DFT results

crystal & system & functional & remark & result \\
\hline
the reaction C2H4* → 2 CH2* on Ru(10-11) & - & optB88-vdW//rev-vdW-DF2 & not checked against measurements & ΔEr (each adsorbed species calculated separately) -0.19 eV \\
transformation of surface-bound Cp into surface-bound CHCHCHCHCH on Rh(111) & - & r²SCAN+rVV10//rev-vdW-DF2 & not checked against measurements; the slab's lower magnetic state isn't used & ΔEr (each adsorbed species calculated separately) 0.31 eV \\
surface reaction cyclo[C(CH₂CH₃)CH₂CH₂CH₂CH₂CH](ads) → cyclo[C(CH₂CH₃)CH₂CH₂CH₂CHCH](ads) + H(ads) on Mo(321) & - & rev-vdW-DF2 & not checked against measurements & ΔEr (each adsorbed species calculated separately) -0.83 eV \\
H/Si(110) (1 H on each first-layer Si) & reaction Si-H* + SiH3Cl → Si-Cl* + SiH4, slab cell with a surface area of 1.25 nm² & optB88-vdW//r²SCAN+rVV10 & not checked against measurements & reaction energy before product desorption, relative to the separated reactants -0.29 eV; reaction energy from the separated reactants to the separated products -0.11 eV; E_des of the gaseous product 0.18 eV \\
amorphous SiO2 with 4.1 OH per nm², carrying the product of Mo(CO)6 → Mo(CO)5* + CO & reaction Mo(CO)5* + H2 → Mo(CO)4(H2)* + CO, 1.45 nm² cell & HSE06-D3(BJ)//r²SCAN+rVV10 & not checked against measurements; one patch of a glass that a learned potential made; the slab has a lower form & reaction energy before product desorption, relative to the separated reactants 0.71 eV; reaction energy from the separated reactants to the separated products 0.86 eV; E_des of the gaseous product 0.15 eV \\
dissociation of adsorbed CH₃CH₂CH₂ into adsorbed CH₃CH₂CH and H on the Al/Sc-terminated Al₃Sc(111) surface & - & r²SCAN+rVV10//rev-vdW-DF2 & not checked against measurements & ΔEr (each adsorbed species calculated separately) -0.41 eV \\
loss of one F atom from adsorbed SiClF₂ to the surface, forming SiClF* and F*, on Si-terminated MoSi₂(112) in the tetragonal phase & - & rev-vdW-DF2 & not checked against measurements & ΔEr (each adsorbed species calculated separately) -0.10 eV \\
loss of one H atom from adsorbed SiHCl₃ to the surface, forming SiCl₃* and H*, on Si-terminated WSi₂(112) in the tetragonal phase & - & r²SCAN+rVV10//rev-vdW-DF2 & not checked against measurements & ΔEr (each adsorbed species calculated separately) -1.46 eV \\
elementary step CO₂* → CO* + O* on C-covered Ir(111) with 3.9 preadsorbed C atoms per nm² & lateral cell area: 1.03 nm² & RPBE//rev-vdW-DF2 & not checked against measurements; the search may have missed a lower arrangement of the layer & ΔEr (each adsorbed species calculated separately) 0.28 eV \\
CH₃CH(CH₃)NC(CH₃)NC(CH₂)CH₂ + O → CH₃CH(CH₂)NC(CH₃)NC(CH₂)CH₂ + OH reaction with all species adsorbed on Cu(111) & - & rev-vdW-DF2 & not checked against measurements & ΔEr (each adsorbed species calculated separately) 0.18 eV \\